WNiB2 (Cmcm) by r²SCAN → modulus of rigidity 181 GPa, Young modulus 458 GPa
Ni2Ge2Se3S (Fmm2) by r²SCAN → average volume per atom 21 Å³ per atom
MnMoN<sub>2</sub> (P6<sub>3</sub>/mmc, hexagonal) by r²SCAN → average volume per atom 10 Å³ per atom
K<sub>8</sub>Gd<sub>8</sub>O<sub>13</sub>N<sub>3</sub>H<sub>3</sub> (R-3m, rhombohedral) by r²SCAN → formation enthalpy -2.4 eV per atom
PbMgCl<sub>6</sub> (P-31c, trigonal) by HSE → calculated smallest direct gap 2.92 eV, calculated E<sub>g</sub> (with SOC) 2.92 eV
double perovskite Ba<sub>2</sub>LuNbO<sub>6</sub>, neutral O vacancy by DFT-LDA → M<sub>tot</sub>(with vacancy) − M<sub>tot</sub>(pristine) 1.04 Bohr magnetons
CuPt-ordered Ga<sub>0.5</sub>Al<sub>0.5</sub>As by HSE06+D3 → formation enthalpy -0.5 eV per atom
Rb3P7 (P-3) by r2SCAN+rVV10, with faces that a learned potential relaxed and DFT didn't → 5 nm particle formation energy from slabs optimized with a machine learning potential rather than DFT -0.426 eV per atom